Mn2CoNiO6 (R3), start: r²SCAN
functional: DFT (r2SCAN)
band gap of the r2SCAN run from which G0W0 starts: 1.02 eV

spinel manganese ferrite (Fd-3m), start: r²SCAN
functional: DFT (r2SCAN)
band gap of the r2SCAN run from which G0W0 starts: 0.15 eV

gamma-MnO2 (C2/m), start: r²SCAN
functional: DFT (r2SCAN)
band gap of the r2SCAN run from which G0W0 starts: 0.79 eV

FeCsO2 (I-42d), start: r²SCAN
functional: DFT (r2SCAN)
band gap of the r2SCAN run from which G0W0 starts: 2.83 eV

SrCrO2 (P4/mmm), start: r²SCAN
functional: DFT (r2SCAN)
band gap of the r2SCAN run from which G0W0 starts: 0.63 eV

Fe2CaSrO4 (I-42m), start: r²SCAN
functional: DFT (r2SCAN)
band gap of the r2SCAN run from which G0W0 starts: 1.08 eV

barium manganese carbonate (R-3), start: r²SCAN
functional: DFT (r2SCAN)
band gap of the r2SCAN run from which G0W0 starts: 3.30 eV

Ga2FeO4 (I4_1/amd), start: r²SCAN
functional: DFT (r2SCAN)
band gap of the r2SCAN run from which G0W0 starts: 0.14 eV